Within GGA-PBEsol, L12 MnNi$_3$ in Pm$\bar{3}$m, #221 is found to have a phonon-limited resistivity at 300 K along the best direction of 5.82 μΩ cm, a mean spin polarisation of a current that phonons alone scatter of 62 %, a size of the mean spin polarisation of a current that phonons alone scatter of 62 % and a largest spin polarisation along any direction of a current that phonons alone scatter of 62 %. Within r²SCAN, Ti$_2$BN in Cmcm, #63 is found to have a phonon-limited resistivity at 300 K along the best direction of 23.56 μΩ cm. LaNi$_2$B$_2$ in I4/mmm, #139 (spin-orbit: if heavy) was studied in r²SCAN, where its phonon-limited resistivity at 300 K along the best direction equals 20.06 μΩ cm, its ratio of the highest to the lowest resistivity by direction equals 1.27, its phonon-limited resistivity at 77 K by Ziman's formula in r2SCAN, with any correction for spin-orbit coupling equals 3.02 μΩ cm, its rise of the phonon-limited resistivity with temperature at 300 K in r2SCAN, with any correction for spin-orbit coupling equals 0.396 % per K, its Drude lifetime of the electrons at 300 K in r2SCAN, with any correction for spin-orbit coupling equals 9.0 fs and its plasma energy in r2SCAN, with any correction for spin-orbit coupling equals 5.02 eV. DyCd$_2$ in P6/mmm, #191 was studied in GGA-PBEsol, where its phonon-limited resistivity at 300 K along the best direction equals 16.85 μΩ cm, its ratio of the highest to the lowest resistivity by direction equals 1.60, its phonon-limited resistivity at 77 K by Ziman's formula equals 4.96 μΩ cm, its rise of the phonon-limited resistivity with temperature at 300 K equals 0.341 % per K, its Drude lifetime of the electrons at 300 K equals 7.7 fs and its plasma energy in PBEsol equals 5.31 eV. Sc$_3$GaN$_2$ in P6$_3$/mmc, #194 was studied in GGA-PBEsol, where its phonon-limited resistivity at 300 K along the best direction equals 20.83 μΩ cm, its ratio of the highest to the lowest resistivity by direction equals 12.46, its phonon-limited resistivity at 77 K by Ziman's formula equals 6.01 μΩ cm, its rise of the phonon-limited resistivity with temperature at 300 K equals 0.362 % per K, its Drude lifetime of the electrons at 300 K equals 9.8 fs and its plasma energy in PBEsol equals 4.08 eV. Within r²SCAN, La$_2$Ni$_2$Au in Cmmm, #65 is found to have a phonon-limited resistivity at 300 K along the best direction of 31.88 μΩ cm. Nb$_9$Mo$_7$ in Pm$\bar{3}$m, #221 was studied in r²SCAN, where its phonon-limited resistivity at 300 K along the best direction equals 5.66 μΩ cm. Sc$_3$Ru$_3$BP$_2$ in P$\bar{6}$2m, #189 was studied in GGA-PBEsol, where its phonon-limited resistivity at 300 K along the best direction equals 14.63 μΩ cm, its ratio of the highest to the lowest resistivity by direction equals 9.06, its phonon-limited resistivity at 77 K by Ziman's formula equals 3.66 μΩ cm, its rise of the phonon-limited resistivity with temperature at 300 K equals 0.404 % per K, its Drude lifetime of the electrons at 300 K equals 18.0 fs and its plasma energy in PBEsol equals 2.75 eV. Y3C in Immm was studied in r²SCAN, where its phonon-limited resistivity at 300 K along the best direction equals 53.74 μΩ cm. CaZnAl3 in I4mm was studied in GGA-PBEsol, where its phonon-limited resistivity at 300 K along the best direction equals 7.53 μΩ cm, its ratio of the highest to the lowest resistivity by direction equals 4.87, its phonon-limited resistivity at 77 K by Ziman's formula equals 1.26 μΩ cm, its rise of the phonon-limited resistivity with temperature at 300 K equals 0.384 % per K, its Drude lifetime of the electrons at 300 K equals 21.9 fs and its plasma energy in PBEsol equals 4.67 eV. Within r²SCAN, NbCuGa in Amm2, #38 is found to have a phonon-limited resistivity at 300 K along the best direction of 32.29 μΩ cm. RbIn$_2$As$_2$ in C2/m, #12 was studied in GGA-PBEsol, where its phonon-limited resistivity at 300 K along the best direction equals 21.84 μΩ cm, its ratio of the highest to the lowest resistivity by direction equals 57.99, its phonon-limited resistivity at 77 K by Ziman's formula equals 10.39 μΩ cm, its rise of the phonon-limited resistivity with temperature at 300 K equals 0.341 % per K, its Drude lifetime of the electrons at 300 K equals 8.0 fs and its plasma energy in PBEsol equals 3.61 eV. Within r²SCAN, ZnAl$_2$ in P$\bar{3}$m1, #164 is found to have a phonon-limited resistivity at 300 K along the best direction of 3.43 μΩ cm. Within GGA-PBEsol, Ni is found to have a phonon-limited resistivity at 300 K along the best direction of 1.68 μΩ cm, a mean spin polarisation of a current that phonons alone scatter of 74 %, a size of the mean spin polarisation of a current that phonons alone scatter of 74 % and a largest spin polarisation along any direction of a current that phonons alone scatter of 74 %. Ti4Ga5Al in P4/m (spin-orbit: if heavy) was studied in r²SCAN, where its phonon-limited resistivity at 300 K along the best direction equals 22.70 μΩ cm, its ratio of the highest to the lowest resistivity by direction equals 1.79, its phonon-limited resistivity at 77 K by Ziman's formula in r2SCAN, with any correction for spin-orbit coupling equals 2.97 μΩ cm, its rise of the phonon-limited resistivity with temperature at 300 K in r2SCAN, with any correction for spin-orbit coupling equals 0.385 % per K, its Drude lifetime of the electrons at 300 K in r2SCAN, with any correction for spin-orbit coupling equals 13.5 fs and its plasma energy in r2SCAN, with any correction for spin-orbit coupling equals 3.69 eV. VMo7 in P4/mmm was studied in GGA-PBEsol, where its phonon-limited resistivity at 300 K along the best direction equals 5.95 μΩ cm, its ratio of the highest to the lowest resistivity by direction equals 1.08, its phonon-limited resistivity at 77 K by Ziman's formula equals 0.59 μΩ cm, its rise of the phonon-limited resistivity with temperature at 300 K equals 0.389 % per K, its Drude lifetime of the electrons at 300 K equals 14.3 fs and its plasma energy in PBEsol equals 7.48 eV. B2 MgAg was studied in GGA-PBEsol, where its phonon-limited resistivity at 300 K along the best direction equals 3.74 μΩ cm, its ratio of the highest to the lowest resistivity by direction equals 1.00, its phonon-limited resistivity at 77 K by Ziman's formula equals 0.73 μΩ cm, its rise of the phonon-limited resistivity with temperature at 300 K equals 0.352 % per K, its Drude lifetime of the electrons at 300 K equals 18.0 fs and its plasma energy in PBEsol equals 8.52 eV. Within r²SCAN, Li$_3$Ni$_7$P$_4$ in C2/m, #12 is found to have a phonon-limited resistivity at 300 K along the best direction of 30.60 μΩ cm. Y$_2$AsS in R$\bar{3}$m, #166 was studied in GGA-PBEsol, where its phonon-limited resistivity at 300 K along the best direction equals 15.45 μΩ cm, its ratio of the highest to the lowest resistivity by direction equals 1.17, its phonon-limited resistivity at 77 K by Ziman's formula equals 2.37 μΩ cm, its rise of the phonon-limited resistivity with temperature at 300 K equals 0.369 % per K, its Drude lifetime of the electrons at 300 K equals 11.5 fs and its plasma energy in PBEsol equals 5.00 eV. Within GGA-PBEsol, Hf$_3$TiIn$_2$C$_2$ in P3m1, #156 is found to have a phonon-limited resistivity at 300 K along the best direction of 8.88 μΩ cm, a ratio of the highest to the lowest resistivity by direction of 5.36, a phonon-limited resistivity at 77 K by Ziman's formula of 1.70 μΩ cm, a rise of the phonon-limited resistivity with temperature at 300 K of 0.393 % per K, a Drude lifetime of the electrons at 300 K of 26.9 fs and a plasma energy in PBEsol of 3.86 eV. Within r²SCAN, AlTi$_4$N$_3$ in P6$_3$/mmc, #194 is found to have a phonon-limited resistivity at 300 K along the best direction of 43.95 μΩ cm. β-Nb$_2$N in P$\bar{3}$1m, #162 was studied in r²SCAN, where its phonon-limited resistivity at 300 K along the best direction equals 27.25 μΩ cm. D03 NdMg$_3$ was studied in GGA-PBEsol, where its phonon-limited resistivity at 300 K along the best direction equals 20.48 μΩ cm, its ratio of the highest to the lowest resistivity by direction equals 1.00, its phonon-limited resistivity at 77 K by Ziman's formula equals 3.76 μΩ cm, its rise of the phonon-limited resistivity with temperature at 300 K equals 0.355 % per K, its Drude lifetime of the electrons at 300 K equals 12.9 fs and its plasma energy in PBEsol equals 4.30 eV. Sr$_2$CaSn$_2$N$_2$ in P2$_1$/m, #11 was studied in r²SCAN, where its phonon-limited resistivity at 300 K along the best direction equals 13.03 μΩ cm. Within GGA-PBEsol, In$_3$Se$_2$ in R$\bar{3}$m, #166 is found to have a phonon-limited resistivity at 300 K along the best direction of 33.53 μΩ cm, a ratio of the highest to the lowest resistivity by direction of 1.11, a phonon-limited resistivity at 77 K by Ziman's formula of 7.23 μΩ cm, a rise of the phonon-limited resistivity with temperature at 300 K of 0.344 % per K, a Drude lifetime of the electrons at 300 K of 9.4 fs and a plasma energy in PBEsol of 3.89 eV. Within r²SCAN, Zr$_8$ON$_2$ in C2/m, #12 is found to have a phonon-limited resistivity at 300 K along the best direction of 56.89 μΩ cm, a ratio of the highest to the lowest resistivity by direction of 1.51, a phonon-limited resistivity at 77 K by Ziman's formula in r2SCAN of 9.02 μΩ cm, a rise of the phonon-limited resistivity with temperature at 300 K in r2SCAN of 0.386 % per K, a Drude lifetime of the electrons at 300 K in r2SCAN of 12.1 fs and a plasma energy in r2SCAN of 2.42 eV.